DFT results

According to HSEsol, MgSnO2 in Imma (Imm2 order) has a calculated bandgap of 2.5 eV.